Relaxed structures from a DFT study of cleavage through a sheet of interstitial F in the (111) plane of Ir (Fm-3m); 3.91 F per nm² or 1 per 4 primitive cells of the plane, neutral cell, cut between atomic planes 2.22 Å apart

They can include metastable forms, forms that only their symmetry keeps from distorting, and reference structures, such as a clean host or a free molecule. Many lattices were held, and may come from another functional. Learned potentials proposed many of the starting structures, and made any amorphous part.

A slab (1 F and 28 Ir atoms), relaxed in r2SCAN with the first 4 atoms held:
29
Lattice="5.4355 0 0 2.7177 4.7073 0 0 0 25.8" pbc="T T F"
Ir 1.359 0.785 12.907
Ir 4.077 0.785 12.907
Ir 2.718 3.138 12.907
Ir 5.435 3.138 12.907
Ir 1.355 0.784 6.305
Ir 4.073 0.783 6.305
Ir 2.716 3.138 6.304
Ir 5.434 3.135 6.305
Ir 2.715 1.568 8.464
Ir 5.434 1.568 8.466
Ir 4.072 3.92 8.471
Ir 6.792 3.921 8.464
Ir 5.429 0.002 10.68
Ir 4.075 2.348 10.679
Ir 6.792 2.352 10.675
Ir 5.433 4.706 10.673
Ir 2.72 1.566 15.133
Ir 4.075 3.922 15.135
Ir 6.794 3.925 15.135
Ir 5.445 1.575 15.152
Ir 4.066 2.348 17.331
Ir 5.432 4.706 17.324
Ir 8.142 4.702 17.33
Ir 6.764 2.338 17.436
Ir 1.379 0.78 19.538
Ir 4.101 0.8 19.481
Ir 2.687 3.122 19.491
Ir 5.439 3.161 19.54
F 4.605 4.206 21.259

A slab (1 F and 28 Ir atoms), relaxed in r2SCAN with the first 4 atoms held:
29
Lattice="5.4355 0 0 2.7177 4.7073 0 0 0 25.8" pbc="T T F"
Ir 1.359 0.785 12.907
Ir 4.077 0.785 12.907
Ir 2.718 3.138 12.907
Ir 5.436 3.138 12.907
Ir 1.358 0.785 6.302
Ir 4.076 0.785 6.304
Ir 2.718 3.138 6.304
Ir 5.435 3.138 6.304
Ir 2.718 1.569 8.465
Ir 5.435 1.569 8.465
Ir 4.076 3.922 8.464
Ir 6.794 3.923 8.461
Ir 5.435 0 10.674
Ir 1.359 2.354 10.674
Ir 4.076 2.353 10.681
Ir 5.436 4.707 10.674
Ir 2.717 1.568 15.143
Ir 5.438 1.568 15.143
Ir 4.077 3.924 15.142
Ir 6.795 3.923 15.122
Ir 4.077 2.353 17.336
Ir 0.005 0.002 17.358
Ir 2.712 0.002 17.358
Ir 1.359 2.346 17.359
Ir 4.076 0.787 19.494
Ir 2.721 3.135 19.494
Ir 5.432 3.136 19.494
Ir 1.358 0.783 19.562
F 1.341 0.766 21.508

A periodic cell of the crystal with a sheet of the guest (Ir28F), relaxed in r2SCAN:
{"group": "R3m", "cell": {"a": 5.435, "c": 48.519}, "sites": [["F", "3a", 0, 0, 0.9994], ["Ir", "3a", 0, 0, 0.1157], ["Ir", "3a", 0, 0, 0.2558], ["Ir", "3a", 0, 0, 0.4032], ["Ir", "3a", 0, 0, 0.5399], ["Ir", "3a", 0, 0, 0.685], ["Ir", "3a", 0, 0, 0.8289], ["Ir", "3a", 0, 0, 0.96], ["Ir", "9b", 0.0021, 0.501, 0.8284], ["Ir", "9b", 0.0024, 0.5012, 0.4036], ["Ir", "9b", 0.0085, 0.5042, 0.2528], ["Ir", "9b", 0.1668, 0.3335, 0.3017], ["Ir", "9b", 0.1671, 0.3343, 0.8748], ["Ir", "9b", 0.1672, 0.3343, 0.4495], ["Ir", "9b", 0.1767, 0.3535, 0.0265]]}
